Computed values

Calculations on cubic Th4Si3As (Pm-3m, cubic) with DFT-r2SCAN yield an intrinsic resistivity at 300 K of 31 μΩ-cm. Calculations on hexagonal LiMgPt2 (P-6m2, hexagonal) with DFT-PBEsol yield an intrinsic resistivity at 300 K of 6 μΩ-cm. With DFT-PBEsol, we obtain for LiNiGa2 (Fm-3m) an intrinsic resistivity at 300 K of 7 μΩ-cm. Calculations on δ-yttrium dihydride (Fm-3m, cubic) with DFT-PBEsol yield an intrinsic resistivity at 300 K of 13 μΩ-cm.